[DFT (PBE)] Mg4As2O9 [P-3c1], -1.2% biaxial strain in the (0001) plane: energy difference ΔE with respect to the unstrained lattice = 3.436 meV/atom, half-trace of the in-plane stress tensor (compression negative) = -4.572 GPa
[PET-OMat-S (machine-learned potential)] cubic Bi2Sn2O7, +4.5% biaxial strain in the (001) plane: energy difference ΔE with respect to the unstrained lattice = 44.34 meV/atom, half-trace of the in-plane stress tensor (compression negative) = 10.68 GPa
[PET-OMat-S+D3(BJ) (machine-learned potential)] Hf2ZrTiO8 [C222], +1.5% biaxial strain in the (001) plane: energy difference ΔE with respect to the unstrained lattice = 3.452 meV/atom, half-trace of the in-plane stress tensor (compression negative) = 2.712 GPa
[PET-MAD-S 1.6 (machine-learned potential)] Ni3C [Pnma], +3.6% uniaxial strain along [001]: energy difference ΔE with respect to the unstrained lattice = 7.890 meV/atom, applied uniaxial stress (σ > 0 for tension) = 7.717 GPa
[MACE-MPA-0 (machine-learned potential)] In4AlP2Sb3 [Imm2], -1% biaxial strain in the (001) plane: energy difference ΔE with respect to the unstrained lattice = 1.096 meV/atom, half-trace of the in-plane stress tensor (compression negative) = -0.578 GPa
[EAM (force field)] bcc Ta, +1.6% uniaxial strain along [110]: energy difference ΔE with respect to the unstrained lattice = 2.881 meV/atom, applied uniaxial stress (σ > 0 for tension) = 3.281 GPa
[PET-MAD-S 1.6+D3(BJ) (machine-learned potential)] InSc2AlN4 [P-4m2], -0.75% biaxial strain in the (001) plane: energy difference ΔE with respect to the unstrained lattice = 0.635 meV/atom, half-trace of the in-plane stress tensor (compression negative) = -1.018 GPa
[SevenNet-0 (machine-learned potential)] FeNi2 [I4/mmm], +2.4% biaxial strain in the (001) plane, other dimensions held: energy difference ΔE with respect to the unstrained lattice = 7.817 meV/atom, half-trace of the in-plane stress tensor (compression negative) = 4.477 GPa
[GFN1-xTB (tight binding)] Sn3Ge8Si3 [Cm], +2.25% uniaxial strain along [001]: energy difference ΔE with respect to the unstrained lattice = 2.706 meV/atom, applied uniaxial stress (σ > 0 for tension) = 1.325 GPa
[PET-OMat-S+D3(BJ) (machine-learned potential)] W2Mo2SSe7 [Pm], +4.5% biaxial strain in the (001) plane: energy difference ΔE with respect to the unstrained lattice = 51.31 meV/atom, half-trace of the in-plane stress tensor (compression negative) = 8.813 GPa
[SevenNet-0 (machine-learned potential)] WMo3C4 [Pmm2], +2.4% biaxial strain in the (001) plane: energy difference ΔE with respect to the unstrained lattice = 20.51 meV/atom, half-trace of the in-plane stress tensor (compression negative) = 12.35 GPa
[GFN1-xTB (tight binding)] Ge3Si2 [R-3m], +2.4% biaxial strain in the (0001) plane: energy difference ΔE with respect to the unstrained lattice = 12.11 meV/atom, half-trace of the in-plane stress tensor (compression negative) = 3.290 GPa